Computed values

At the PBEsol level, m-phase ZrO2 with P21/c symmetry (clamped to the polar phase's (011) plane at +3% biaxial strain, in its own lowest orientation) (remark: not checked against measurements) shows a shortest axis of the pseudocubic unit cell of 4.920 Å, a pseudocubic lattice parameter b_pc, with a_pc ≤ b_pc ≤ c_pc of 5.066 Å and a longest pseudocubic lattice constant of 5.415 Å. According to B2GP-PLYP-D3(BJ)//ωB97X-D3(BJ), the gas-phase dissociation PhNMe2 → Ph + NMe2 (parent molecule: N,N-dimethylaniline) (remark: not checked against measurements) has an energy required to break the bond at T = 0 K of 3.99 eV. At the dielectric-dependent r²SCAN hybrid on r²SCAN geometries level, substitutional O on the N site at a pure-edge threading dislocation (b = a) in GaN (P63mc) (Burgers vector 1/3⟨11-20⟩, line along [0001], glide plane (1-100), core structure: 5/7 ring, one defect per 10.4 Å of line) (remark: the same calculation in r2SCAN missed its lab check in Si) shows a defect–dislocation binding energy (>0 attractive), Fermi level 51% up the band gap, core charge 0, bulk charge +1 of 1.30 eV. At the harmonic transition-state theory on r²SCAN+rVV10//rev-vdW-DF2 level, Ru(acac)3* → Ru(acac)2* + acac* on Ru(0001) (acac: acetylacetonate) (remark: the same calculation in rev-vdW-DF2 missed its lab check on barriers; DFT didn't follow the whole path) shows a log10 of the reverse rate coefficient in s⁻¹ per surface site at 300 °C, for unit coverages of the reacting species of -7.3 and a log10 of the reactive sticking coefficient at 300 °C of 0.0.